Computed values

PbHfO3 (lead hafnate) [#148], gap: HSE06 by the Bethe-Salpeter equation (on r2SCAN's bands, from HSE06's gap) => photon energy of the first bright exciton (counted from HSE06's gap) 4.21 eV